| compound | space group | system | theory | substitution energy E_sub [eV] |
|---|---|---|---|---|
| Al1 Cu4 Ti3 | Pmm2, orthorhombic | point defect Fe_{Cu} (site 3 of 3), 1 in 16 | MACE-MPA-0 (machine-learned potential) | 0.1 |